With r2SCAN+rVV10, we obtain for the reaction Ru(tmm)(CO)3 → Ru(tmm)(CO)2* + CO (Ru(tmm)(CO)3 = tricarbonyl(trimethylenemethane)ruthenium) at a full inhibitor layer of CF3COOH (bound by CF3COOH + OH* → C2O2F3* + H2O; 3.4 per nm²), less one molecule per cell, on amorphous SiO2 with 4.1 OH/nm² (lateral cell area: 1.45 nm²) (remark: an unconfirmed saddle; one patch of a glass that a learned potential made; the slab has a lower form) a Bader charge of the reacting O atom at the transition state of -1.47 e, a Bader charge of the reacting Ru atom at the transition state of 0.85 e and a Bader charge of the reacting C atom at the transition state of 1.14 e.